DFT results

## GdI5RuY3 [Aem2, #39]
DFT-r2SCAN results
crystallographic density D_x: 5.49 g cm⁻³
decomposition energy ΔE_d (compound minus competing phases): 1 meV per atom
cohesive energy (E_coh): 4.17 eV/atom

## Mg2Hf3Ta2N8H2 [Fmmm]
DFT-r2SCAN results
formation energy: -1.3 eV/atom

## Ag2S [Cmcm, #63]
DFT-r2SCAN results
formation energy: -0.1 eV/atom
expt.: Ag2S (α): formation enthalpy = -32.6 kJ/mol (298.15 K)

## BiCu3Fe4O12 [Im-3], (100) surface
DFT-r2SCAN results
γ_surf: 1.1 J/m²

## Al2CuN4P (001) [Pnma, #62]
DFT-r2SCAN results
γ_surf: 2.0 J/m²

## Cs2SrAu2Bi2 [I41/amd]
r²SCAN+rVV10 results
formation energy: -0.5 eV/atom

## YScSi [I4/mmm]
revTPSS results
formation energy: -0.7 eV/atom

## BaZnSnSe4 [Fdd2]
DFT-r2SCAN results
crystallographic density D_x: 4.93 g cm⁻³
decomposition energy ΔE_d (compound minus competing phases): -18 meV per atom
cohesive energy (E_coh): 3.57 eV/atom
expt.: BaZnSnSe4 (orthorhombic): density = 5.081 g/cm³ (calculated from X-ray cell)

## Li2(B2H7)(BH4) [P1]
DFT-r2SCAN results
magnetic moment per atom: 0.0 μB per atom

## H30Li6Mn5Nb4 [C2/m, #12]
DFT-r2SCAN results
average volume per atom: 7 Å³/atom

## Pb3InSe3Br [Pm-3m], (100) surface
r²SCAN+rVV10 results
γ_surf: 0.3 J/m²

## CaCu2O2 [I41/amd, #141]
DFT-r2SCAN results
crystallographic density D_x: 5.07 g cm⁻³
cohesive energy (E_coh): 4.65 eV/atom